crystal & symmetry & functional & σ$_{abs}$/V for a small spherical nanoparticle in water at λ = 400–700 nm [μm²/μm³] & σ$_{abs}$/V for a small spherical nanoparticle in water at λ = 700–1350 nm [μm²/μm³] \\
\hline
La$_{3}$Mg$_{7}$Cu$_{4}$ & C2/m & r²SCAN & 26 & 4.2 \\
RbAu$_{2}$In$_{2}$ & C2/m & r²SCAN & 27 & 5.6 \\
GeSbS & C2/m & r²SCAN+rVV10 & 17 & 3.5 \\
Y$_{4}$PtGa$_{3}$ & Pmm2 & r²SCAN & 23 & 6.8 \\
ScGe$_{3}$ & Pm$\bar{3}$m & r²SCAN & 8.7 & 2.3 \\
Cu4Zn3 & I4/mmm & r²SCAN & 28 & 0.62 \\
RuIrZn & I4mm & r²SCAN & 8.4 & 3.5 \\
ordered ScGa$_{2.5}$Al$_{0.5}$ & Pbam & r²SCAN & 9.0 & 4.2 \\